Formula  System  Method  Remark  Hf 4f7/2 relative binding energy (substrate line set to zero) [eV]
amorphous HfO2 surface at a coverage of 6.7 OH per nm²  Hf atom (in C12H33HfN4; bonded to 4 N, and to 2 O of the surface) of reacted Hf(NEtMe)4 (turned into C12H33HfN4 (with H from the slab, on O)), adsorbed at an areal density of 0.42/nm²  HSE06 ΔSCF on r2SCAN+rVV10 geometries  its lab check passed, but had no case like this; one small patch, and a learned potential made the glass; other products may be lower; less sure for a transition metal in a compound  -0.78